amorphous Si3N4 surface with 4.3 NH2 nm⁻² and 4.3 NH nm⁻², reaction [C6H5O]* + MoCl5 → Cl* + [C6H5O]MoCl4 at a full inhibitor layer of phenol (bound by phenol → C6H5O* + H*; 1.7 per nm²), less one molecule per cell,, 1.16 nm² periodic slab model by r2SCAN+rVV10 (remark: not checked against measurements; from a constrained structure, not a true saddle; its edge-sharing tetrahedra may be unusually reactive; its electronic state is in doubt; one patch of a glass that a learned potential made; the slab has a lower form) → activation barrier (from the adsorbed state) 2.47 eV
amorphous HfO2 with 6.7 OH per nm², reaction O-H* + Hf(NMe2)4 → O-Hf(NMe2)3* + HNMe2 (Hf(NMe2)4 = tetrakis(dimethylamido)hafnium) at a full inhibitor layer of dichlorodimethylsilane (bound by SiMe2Cl2 + H* → SiC2H6Cl* + HCl; 3.3 per nm²), 1.19 nm² cell by r2SCAN+rVV10 (remark: one patch of a glass that a learned potential made) → Bader charge of the reacting O atom at the transition state -1.25 e, Bader charge of the reacting H atom at the transition state 0.57 e, Bader charge of the reacting Hf atom at the transition state 2.42 e, Bader charge of the reacting N atom at the transition state -1.24 e
bare (100) face of TiN, reaction [C4H10O3Si]H* + RuO4 → [C4H10O3Si]ORuO2(OH)* at a full inhibitor layer of butyltrihydroxysilane (bound by Si(nBu)(OH)3 → SiC4H11O3* + ½ H2; 5.6 per nm²), A = 1.78 nm², P = 10 Pa by transition-state theory on r2SCAN+rVV10 (remark: not checked against measurements; with estimated vibrations) → log10 of the net rate per site in s⁻¹, ignoring competing reactions (150 °C) -7.7, log10 of the net rate per site in s⁻¹, ignoring competing reactions (250 °C) -6.4, log10 of the net rate per site in s⁻¹, ignoring competing reactions (350 °C) -5.4
bare (110) face of tungsten, reaction C8H10N* + H2 → PhNMe2 + H* at a full inhibitor layer of N,N-dimethylaniline (bound by PhNMe2 → C8H10N* + ½ H2; 2.0 per nm²), 1.48 nm² periodic slab model by RPBE//r2SCAN+rVV10 (remark: r2SCAN+rVV10 missed its lab check on layers' densities and losses; other bonds change too) → reaction energy (from the separated reactants to the adsorbed products) -0.77 eV, reaction energy (from the separated reactants to the separated products) -0.98 eV, desorption energy of the gaseous product -0.20 eV
bare (111) face of copper, reaction Ru(tmm)(CO)3 → Ru(CO)3* + tmm* (Ru(tmm)(CO)3 = tricarbonyl(trimethylenemethane)ruthenium) at a full inhibitor layer of butyltrihydroxysilane (bound by Si(nBu)(OH)3 → SiC4H11O3* + ½ H2; 5.4 per nm²), less one molecule per cell,, 1.48 nm² periodic slab model by r2SCAN+rVV10 (remark: not checked against measurements; a lower path may exist; a surface atom is drawn up, over an unknown barrier; from a constrained structure, not a true saddle; its electronic state is in doubt; the inhibitors move aside, over an unknown barrier; the reference layer relaxed to a lower form) → transition-state energy (relative to the separated reactants) 3.75 eV, activation barrier (from the adsorbed state) 4.17 eV, shift of the transition-state energy by the inhibitor (inhibited less uninhibited surface, each at its best site) 4.28 eV
bare (0001) face of ruthenium, reaction [C8H17S]* + Ru(tmm)(CO)3 → [C8H17S]Ru(tmm)(CO)2* + CO (Ru(tmm)(CO)3 = tricarbonyl(trimethylenemethane)ruthenium) at a full inhibitor layer of 1-octanethiol (bound by OctSH → C8H17S* + ½ H2; 5.7 per nm²), A = 1.57 nm², P = 10 Pa by transition-state theory on optB88-vdW//r2SCAN+rVV10 (remark: not checked against measurements; from a constrained structure, not a true saddle; the final products' energy is unknown; with estimated vibrations) → log10 of the net rate per site in s⁻¹, ignoring competing reactions (150 °C) -43.0, log10 of the net rate per site in s⁻¹, ignoring competing reactions (250 °C) -35.1, log10 of the net rate per site in s⁻¹, ignoring competing reactions (350 °C) -29.6
amorphous SiO2 with 4.1 OH/nm², RuO4 adsorbed on a full inhibitor layer of (dimethylamino)dimethyl(octyl)silane (bound by SiMe2(nOct)(NMe2) + H* → SiC10H23* + C2H7N; 2.8 per nm²), 1.45 nm² periodic slab model by transition-state theory on r2SCAN+rVV10 (remark: not checked against measurements; one patch of a glass that a learned potential made; the slab has a lower form; with estimated vibrations) → Arrhenius activation energy of molecular desorption (250 °C) 0.54 eV, log10 of the prefactor of molecular desorption in s⁻¹ (250 °C) 15.4, log10 of the rate constant of molecular desorption in s⁻¹ (150 °C) 8.9, log10 of the rate constant of molecular desorption in s⁻¹ (250 °C) 10.2, log10 of the rate constant of molecular desorption in s⁻¹ (350 °C) 11.0